Calculated properties

| compound | system | method | remark | result |
|---|---|---|---|---|
| sapphire (Al₂O₃) | Au_Al, spin magnetic moments of 2 and 1 μB in charge states 0 and -1, respectively | DD-r2SCAN | such values missed their lab check | PL FWHM (0 K, electron capture, initial charge 0) 0.65 eV; luminescence band width at 0 K for capture of a hole by the defect with charge -1 0.64 eV |
| amorphous In-Ga mixed oxide with a molar In-to-Ga ratio of 2:1 | O atom (bonded to 2 In and 1 Ga; 2.90 Å from the defect) at interstitial H (charge +1; as a hydroxyl; nearest metals Ga at 2.3 Å, In at 2.4 Å, Ga at 2.6 Å, In at 3.0 Å and In at 3.4 Å) | HSE06 on r2SCAN geometries | such values missed their lab check; a learned potential made the glass | C_Q (e²qQ/h) of ¹⁷O 5.91 MHz |
| bare NiSi (010) substrate (Pnma axes, b < a, c) | C atom (bonded to 3 H and N; one of 4 alike) of intact adsorbed Hf(NEtMe)4, θ = 0.44 nm⁻² | r2SCAN ΔSCF on r2SCAN+rVV10 geometries | not checked against measurements; the thin slab distorts; the surface is metastable, as it has a lower form; a charge-transfer final state, so the main line may lie higher | core-level C 1s binding-energy shift (relative to C bonded to 3 H and N in gaseous Hf(NEtMe)4, a mean over 4 such atoms, after adding the adsorbate-free surface's work function) 0.29 eV; final-state (screening) part of the C 1s shift (relative to C bonded to 3 H and N in gaseous Hf(NEtMe)4, a mean over 4 such atoms, after adding the adsorbate-free surface's work function) -1.43 eV |
| HNMe2 on bare TiC(100) | non-dissociative adsorption, θ = 0.82 nm⁻² | rev-vdW-DF2 | the same calculation in r2SCAN+rVV10 missed its lab check | adsorption energy (negative if bound) -1.05 eV |